HfZrO4 (space group P21), W on Zr's site, an ordered alloy; r²SCAN; shortest W–O separation, defect charge -4 2.05 angstrom; tungsten displacement from the lattice site in the -4 charge state 0.83 angstrom
anatase TiO2 (space group I41/amd), W on Ti's site; r²SCAN (remark: this charge state isn't settled); shortest W–O separation, defect charge +1 1.92 angstrom; tungsten displacement from the lattice site in the +1 charge state 0.01 angstrom